tetragonal AlB2N3 in P-4m2 by HSE06 hybrid DFT → calculated width of the largest electronic gap close to E_F 3.576 eV, calculated HOMO-LUMO energy gap ΔE_HL 3.576 eV